{"compound": "Na3CrH7", "space_group": "Cm", "method": "r2SCAN shifted to the HSE06 gap", "onset of direct absorption at 1 per μm [eV]": 4.80, "computed onset above band gap [eV]": 0.28, "onset of direct absorption at 10 per μm [eV]": 5.77, "direct absorption at 589 nm [per μm]": 0.00, "efficiency of an ideal solar cell 0.5 μm thick by direct absorption [%]": 0.0}
{"compound": "GdC₆N₉", "space_group": "Cmcm", "method": "r2SCAN shifted to the HSE06 gap", "onset of direct absorption at 1 per μm [eV]": 4.83, "computed onset above band gap [eV]": 0.09, "onset of direct absorption at 10 per μm [eV]": 5.42, "direct absorption at 589 nm [per μm]": 0.00, "efficiency of an ideal solar cell 0.5 μm thick by direct absorption [%]": 0.0}
{"compound": "Zn3BeO4", "space_group": "Pmn21", "method": "r2SCAN shifted to the HSE06 gap", "onset of direct absorption at 1 per μm [eV]": 3.54, "computed onset above band gap [eV]": 0.05, "onset of direct absorption at 10 per μm [eV]": 4.35, "direct absorption at 589 nm [per μm]": 0.00, "efficiency of an ideal solar cell 0.5 μm thick by direct absorption [%]": 1.1}
{"compound": "Cd(H₂PO₃)₂·H₂O", "space_group": "P1̄", "method": "r2SCAN+rVV10 shifted to the HSE06 gap", "onset of direct absorption at 1 per μm [eV]": 7.19, "computed onset above band gap [eV]": 0.20, "onset of direct absorption at 10 per μm [eV]": 7.62, "direct absorption at 589 nm [per μm]": 0.00, "efficiency of an ideal solar cell 0.5 μm thick by direct absorption [%]": 0.0}
{"compound": "beryllium sulphide", "space_group": "P4₂/mnm", "method": "r2SCAN shifted to the HSE06 gap", "onset of direct absorption at 1 per μm [eV]": 5.71, "computed onset above band gap [eV]": 1.42, "onset of direct absorption at 10 per μm [eV]": 6.44, "direct absorption at 589 nm [per μm]": 0.00, "efficiency of an ideal solar cell 0.5 μm thick by direct absorption [%]": 0.0}
{"compound": "Na₃TmY₂S₆", "space_group": "C2/m", "method": "r2SCAN shifted to the HSE06 gap", "remark": "4f levels left out", "onset of direct absorption at 1 per μm [eV]": 4.13, "computed onset above band gap [eV]": 0.86, "onset of direct absorption at 10 per μm [eV]": 4.18, "direct absorption at 589 nm [per μm]": 0.00, "efficiency of an ideal solar cell 0.5 μm thick by direct absorption [%]": 0.0}
{"compound": "ZnMn₃O₇", "space_group": "R3̄", "method": "r2SCAN+U+rVV10 shifted to the HSE06 gap", "onset of direct absorption at 1 per μm [eV]": 3.54, "computed onset above band gap [eV]": 0.15, "onset of direct absorption at 10 per μm [eV]": 3.84, "direct absorption at 589 nm [per μm]": 0.00, "efficiency of an ideal solar cell 0.5 μm thick by direct absorption [%]": 1.1}
{"compound": "FeSnF4", "space_group": "P21/c", "method": "r2SCAN+U shifted to the HSE06 gap", "onset of direct absorption at 1 per μm [eV]": 3.80, "computed onset above band gap [eV]": 0.87, "onset of direct absorption at 10 per μm [eV]": 4.86, "direct absorption at 589 nm [per μm]": 0.00, "efficiency of an ideal solar cell 0.5 μm thick by direct absorption [%]": 0.6}